At the rMS-RPBEl level, a sheet of CdI2-type SiS2 (P-3m1) (3 layers) shows an electron affinity χ of 4.64 eV. According to mBEEF, trigonal Yb-Gd-In compound Yb₂GdIn₃ (P-3m1, #164) (remark: 4f moments left out) has a density of states N(E) averaged over approximately EF ± 0.4 eV of 0.506 states/eV per atom, a spin polarization P close to the Fermi level of -0.94 % and a highest spin moment of any atom of 6.987 μ_B. According to HSE06, a (100) film of Co3Si (about 8 Å thick, with Rh for the outermost Co) has a calculated band-gap energy of 0.00 eV. At the r²SCAN level, tetragonal Y₄P₃Se (I4/mmm, #139) shows a density of states N(E) averaged over approximately EF ± 0.4 eV of 0.220 states/eV per atom. According to HSE06, a (110) film of Mg2AuAg (about 9 Å thick, with Pd for the outermost Ag) (remark: doubtful: the k-mesh, or the interpolation on it, may be too coarse) has a work function of 4.03 eV. According to r²SCAN, the (100) face of rutile-type chromium(IV) oxide (6.6 Å thick layer) has a nearest-neighbor distance averaged over all atoms of 1.838 Å, a separation of the film's two opposite outermost atomic planes of 6.187 Å and a separation of the closest pair of atoms of 1.794 Å. At the r²SCAN+D3(BJ) level, a two-dimensional crystal of monoclinic tungsten molybdenum vanadium selenide (WMoVSe₆) (Cm, #8) (2 monolayers) shows an electron affinity χ of 5.22 eV. According to B3LYP, a Cl-on-O substitution in monoclinic CaOF (C2/m, #12) (site fraction 1/8) has a calculated largest energy gap near the Fermi level of 3.372 eV, a calculated energy of the lowest unoccupied state relative to the highest occupied state of 3.372 eV, a total spin moment ms of the cell of 1 μ_B and a highest spin moment of any atom of 0.661 μ_B. At the r²SCAN level, a Co-on-Mn substitution (site 1 of 2) in rhombohedral manganese chromium selenide (Mn₄CrSe₈) (R-3m, #166) (site fraction 1/8) shows a unit cell dimension a of 7.240 Å, a c-axis length of 18.08 Å, an average of the 6 shortest interatomic distances from the doping site of 2.568 Å and a per-atom volume change ΔV/V0 of -1.974 %. According to HSE06, a Pb-on-In substitution in rhombohedral scandium cadmium indium oxide (ScCd₃InO₆) (R3m, #160) (site fraction 1/4) (remark: doubtful) has a total spin moment ms of the cell of 0.500 μ_B and a highest spin moment of any atom of 0.134 μ_B. At the r²SCAN+D3(BJ)-ATM level, a two-dimensional crystal of monoclinic ZrHfS₂Se₂ (P2₁/m, #11) (4 monolayers) (remark: doubtful: the k-points may have missed a band edge, or a crossing of bands) shows an electron affinity χ of 5.19 eV. According to r²SCAN, the (100) surface of RbLi2F3 (I4/mmm) (7.7 Å film) has an electron affinity χ of 0.52 eV.